When PdCu5 (space group P-62m) is calculated with DFT-PBEsol, the density of states within about 0.2 eV of the Fermi level is 0.352 states/eV per atom, the Drude plasma energy (mean over directions) is 7.225 eV, the Drude plasma energy (in the basal plane) is 7.474 eV, the Drude plasma energy (along c) is 6.699 eV, the resistivity times mean free path, ρλ (mean over directions) is 8.008 10⁻¹⁶ Ω m² and the resistivity times mean free path, ρλ (in the basal plane) is 7.402 10⁻¹⁶ Ω m².